First-principles data

According to DFT (r2SCAN), In4 O8 Si1 [C2/m] (at 8 GPa) has a maximum first-shell bond length around silicon of 1.693 Å and a relative volume variation of -7.967 %.